{"compound": "PH₃ adsorption on TiN(111) carrying a complete F overlayer in the positions of the next N plane", "system": "not dissociated, surface concentration 1.08E14 cm-2", "method": "r²SCAN+rVV10", "remark": "an idealized termination", "net atoms-in-molecules (Bader) charge on the adsorbate [e]": 0.02, "adsorbate-induced work function change [eV]": -0.10}